Computed values

With DD-RSH-CAM, we obtain for neutral interstitial Ba in Cr₂Ba₃S₆ (space group R3̄c) (44-atom host supercell) (remark: not the ground state) a calculated max. energy gap near E_F of 2.306 eV, a calculated electronic gap between occupied and empty levels of 2.306 eV, a total spin moment m_s of the cell of 26 Bohr magnetons and a largest single-site spin moment (m_max) of 3.748 Bohr magnetons.
Calculations on substitutional In on the Si site in langasite-type Sr₃Fe₃Si₂NbO₁₄ (1 out of 6) with BLYP (remark: not the ground state) yield a calculated max. energy gap near E_F of 0.381 eV and a calculated electronic gap between occupied and empty levels of 0.000 eV.